Cu5Ti [#189] was studied in r2SCAN, where its calculated density equals 8.29 g/cm³, its decomposition energy ΔEd (compound minus competing phases) equals 45 meV atom⁻¹, its cohesive energy equals 4.05 eV atom⁻¹ and its total density of states (TDOS) at EF equals 0.72 per eV per atom.

Within r2SCAN, La3BiTe2 [Cmmm] is found to have a calculated density of 6.94 g/cm³, a decomposition energy ΔEd (compound minus competing phases) of -1 meV atom⁻¹, a cohesive energy of 4.78 eV atom⁻¹ and a total density of states (TDOS) at EF of 0.53 per eV per atom.

Ba4Zn3Ga5 [P-6m2] was studied in r2SCAN, where its calculated density equals 5.28 g/cm³, its decomposition energy ΔEd (compound minus competing phases) equals 30 meV atom⁻¹, its cohesive energy equals 2.66 eV atom⁻¹ and its total density of states (TDOS) at EF equals 0.53 per eV per atom.

P3SbSi2Zn2 [#5] was studied in r2SCAN, where its calculated density equals 4.01 g/cm³, its decomposition energy ΔEd (compound minus competing phases) equals 60 meV atom⁻¹ and its cohesive energy equals 3.38 eV atom⁻¹.

SnZnZr6 [#200] was studied in r2SCAN, where its calculated density equals 7.03 g/cm³, its decomposition energy ΔEd (compound minus competing phases) equals 44 meV atom⁻¹, its cohesive energy equals 5.11 eV atom⁻¹ and its total density of states (TDOS) at EF equals 1.02 per eV per atom.

Rb2WO4 [C2/m] was studied in r2SCAN, where its calculated density equals 4.86 g/cm³, its decomposition energy ΔEd (compound minus competing phases) equals -122 meV atom⁻¹ and its cohesive energy equals 5.34 eV atom⁻¹.

Within r2SCAN+rVV10, CdRuY2 [#123] is found to have a calculated density of 7.20 g/cm³, a decomposition energy ΔEd (compound minus competing phases) of -24 meV atom⁻¹, a cohesive energy of 4.58 eV atom⁻¹ and a total density of states (TDOS) at EF of 0.64 per eV per atom.

potassium aurate (KAuO2) [#47] was studied in r2SCAN, where its calculated density equals 7.01 g/cm³, its decomposition energy ΔEd (compound minus competing phases) equals 7 meV atom⁻¹ and its cohesive energy equals 3.37 eV atom⁻¹. In the lab, it shows a density of 7.06 g/cm³ (X-ray powder diffraction).